| Compound | Symmetry | System | Theory | Remark | Result | experiment |
|---|---|---|---|---|---|---|
| trigonal GaTeSiAs | P3m1 | sheet, 3 layers | rev-vdW-DF2 | doubtful | theoretical min. direct gap 0.517 eV | - |
| tetragonal ZrPt2Si2(100) surface | P4/nmm | 5.8 Å film | GGA-PBEsol | - | WF 4.7 eV | - |
| orthorhombic LaAuSTe | Pbcm | As substituting for S (As_S), 1 in 8 | r²SCAN | - | substitution energy E_sub 2.2 eV | - |
| tetragonal HfPd5Al | P4/mmm | - | r²SCAN | - | cell parameter a 4.009 angstrom; unit-cell parameter c 6.922 angstrom | - |
| rhombohedral In6Al2P7Sb | R3m | - | HSE | - | theoretical largest energy gap near the Fermi level 0.207 eV; theoretical HOMO-LUMO gap 0.207 eV | - |
| PtS2 | Fd-3m | - | TPSS | - | theoretical largest energy gap near the Fermi level 1.448 eV; theoretical HOMO-LUMO gap 1.448 eV | PtS2 (P-3m1): band gap = 0.95 eV (layer-type structure) |
| tetragonal MgHfSb(001) surface | P4/nmm | 22.0 Å film | PBEsol+SOC | - | theoretical band gap 0.0 eV | - |
| trigonal Ag2Zn7 | P-31m | Ni substituting for Ag (Ni_Ag), 1 in 6 | DFT-LDA | doubtful: it includes the strain energy of another functional's geometry | substitution energy E_sub -0.4 eV | - |